{"compound": "strontium gold sulfide SrAuS2", "space_group": "C2/m, monoclinic", "method": "MGGAC", "remark": "doubtful", "hole mass (harmonic mean over directions) [m_e]": 0.906}
{"compound": "calcium tantalum niobium oxide Ca4TaNbO9", "space_group": "P3c1, trigonal", "method": "GGA-PBEsol", "remark": "doubtful", "hole mass (harmonic mean over directions) [m_e]": 5.858}